Compound & Space group & Case & Theory & Remark & Result \\
\hline
huntite (CaMg$_{3}$C$_{4}$O$_{12}$) & - & - & r²SCAN & signs depend on the cell's orientation & piezoelectric strain coefficient (d11) 4.9 pC/N; piezoelectric strain coefficient (d14) -10.2 pC/N \\
calcium silver oxide (CaAg$_{2}$O$_{4}$) & I4$_{1}$/a & - & r²SCAN & - & nearest neighbours (Ag–O) 2.00 Å; nearest neighbours (Ca–O) 2.47 Å \\
ordered Zr$_{0.75}$Ti$_{0.25}$S$_{2}$ & R$\bar{3}$m & temperature: 300 K & r²SCAN+rVV10 & - & median free path (heat carriers) 77 nm; median speed (heat carriers) 3.7 km/s; median lifetime (heat carriers) 21 ps \\
melanothallite (Cu$_{2}$OCl$_{2}$) & - & - & r²SCAN & - & nearest neighbours (Cu–O) 1.95 Å; nearest neighbours (Cu–Cl) 2.26 Å \\